1. ordered Ba₀.₇₅Ca₀.₂₅S (space group Cmmm, no. 65): GGA-PBEsol enthalpy of formation -2.13 eV atom⁻¹
2. ordered Mg₀.₅Zn₀.₅KF₃ (space group Fm-3m, no. 225): vdW-DF3-opt1 enthalpy of formation -3.08 eV atom⁻¹
3. CsLaPbF₆ (space group P3, no. 143): SevenNet-0 (machine-learned potential) enthalpy of formation -3.21 eV atom⁻¹
4. Pb₂MnO₃ (space group Immm, no. 71): GGA-PBEsol (remark: not the ground state) enthalpy of formation -1.11 eV atom⁻¹
5. Zr₃MoRu₂ (space group P4/mmm, no. 123): LAK (remark: doubtful: it includes the strain energy of another functional's geometry) enthalpy of formation -0.45 eV atom⁻¹
6. Sc₂OS (space group R-3m, no. 166): SevenNet-l3i5 (machine-learned potential) enthalpy of formation -2.38 eV atom⁻¹
7. ordered Ba₂Sn₀.₅Si₀.₅O₄ (space group Pm, no. 6): HSE06 enthalpy of formation -2.61 eV atom⁻¹
8. platinous sulfide (space group R3m, no. 160): RPA@r²SCAN enthalpy of formation -0.10 eV atom⁻¹ [experiment: PtS (cooperite, P42/mmc): formation enthalpy = -81.6 kJ/mol]
9. ordered In₀.₄Ga₀.₆P₀.₈Sb₀.₂ (space group R3m, no. 160): HSE06 enthalpy of formation -0.34 eV atom⁻¹
10. Zr₄CuZn (space group P4/mmm, no. 123): LDA (remark: doubtful: it includes the strain energy of another functional's geometry) enthalpy of formation -0.13 eV atom⁻¹
11. Zr₂TiNbN₄ (space group P3m1, no. 156): GGA-PBEsol enthalpy of formation -1.68 eV atom⁻¹
12. TaVPd₁₀ (space group C2/m, no. 12): PET-OMat-S (machine-learned potential) enthalpy of formation -0.33 eV atom⁻¹